crystal; symmetry; case; theory; remark; result
barium scandium silicide BaScSi; P4/nmm; -; HSE06; doubtful: it includes the strain energy of another functional's geometry; formation energy per atom -0.5 eV atom⁻¹
intermetallic Cr2Al3; P4_132; -; r2SCAN; -; "lattice parameter a 6.464 angstrom; density 4.548 g/cm3; mean nearest-neighbour (NN) spacing 2.557 angstrom; minimum nearest-neighbour distance 2.401 angstrom"
intermetallic IrRh5Pt4; P4/mmm; -; LDA; doubtful: it includes the strain energy of another functional's geometry; formation energy per atom 0.0 eV atom⁻¹
GaAl3P3As; P3m1; (11-20) surface, 5.8 Å film; LDA; -; theoretical E_gap 1.1 eV
calcium hafnium tantalum nitride Ca3Hf2TaN6; C2/m; -; r2SCAN; -; "lattice parameter a 14.52 angstrom; unit-cell edge length b 3.238 angstrom; lattice constant c 6.705 angstrom; density 8.135 g/cm3; mean nearest-neighbour (NN) spacing 2.248 angstrom; conventional unit cell angle β 106.0 °"
BiCu6SbSe8; Amm2; -; OFR2; doubtful: it includes the strain energy of another functional's geometry; formation energy per atom -0.2 eV atom⁻¹
tin zinc sulfide SnZnS2; P6_3mc; 2D sheet, 1 layer; HISS; doubtful; ionization potential (IP) 4.7 eV
C2CuSbSc4; P-6m2; neutral vacant C site, 32-atom cell; PBEsol; -; electronic density of states near the Fermi level (within about 0.4 eV) 0.590 states/eV per atom
ordered In1.5Al0.5Se3; Cm; -; TASK; -; "theoretical max. energy gap near EF 1.066 eV; theoretical ε(lowest unoccupied) − ε(highest occupied) 1.066 eV"
intermetallic RuCuAl3; I4mm; neutral vacant Cu site, 25-atom cell, from the pure elements; PBEsol; -; formation energy E_f 0.8 eV
intermetallic Zr2Sn; P4/nmm; substitutional Bi impurity at the Sn site, 1 in 8; r2SCAN; -; "lattice parameter a 4.137 angstrom; lattice constant c 8.100 angstrom; doped-site bond distance d_avg, averaged over the 9 nearest neighbours 3.052 angstrom; volumetric strain based on volume per atom 0.471 %"
Fe4Pt3Pd2; C2/m; (001) surface, 7.7 Å film; r2SCAN+rVV10; -; E_surf 2.4 J m-2